Crystal & Functional & Remark & Site-to-site standard deviation of the +2/0 thermodynamic transition level [eV] & SD of the (+2/0) CTL over sites, with any downhill hop taken in both charge states [eV] \\
\hline
oxygen vacancy occupied by two hydrogen atoms in low-density amorphous InGaZnO$_{4}$ (4.75 g/cm³) & HISS & a learned potential made the glass; not checked against measurements & 0.19 & 0.18 \\